Simulation summary

hybrid DFT (HSE06) run on wurtzite AlN, Si substituting for Al adjacent to Si substituting for Al (SiAl–SiAl) finished: defect magnetic moment μ in the q = +2 state = 0 μ_B, defect magnetic moment μ in the q = 0 state = 0 μ_B